Calculated properties

TaTe₈V₃ (space group No. 187), Sb_Te defect (site 4 of 4), 1/24 substitution / r2SCAN+D3(BJ) / DOS near EF (about ±0.4 eV) 0.445 states/eV per atom / spin polarization around the Fermi energy 35.39 % / maximum site-projected spin moment 1.431 Bohr magnetons